Calculated properties

trigonal S3SiTl (P-31m), under biaxial strain of +1.5% in the (0001) plane, other dimensions fixed / r2SCAN+D3(BJ) / min. optical phonon freq. at Γ (imag. as negative) 28.51 cm⁻¹
rhombohedral S2Ta (R-3m), (0001)-plane biaxial strain: -0.8% / rVV10 / min. optical phonon freq. at Γ (imag. as negative) 209.2 cm⁻¹